DFT results

Task: estimate the rev-vdW-DF2 result for Ru(Me-amd)(CO) adsorbed on Ru(10-15) (Me-amd: N,N'-dimethylacetamidinate).
Answer: d(Ru–C) in the adsorbate 2.03 Å and d(C–O) in the adsorbate 1.19 Å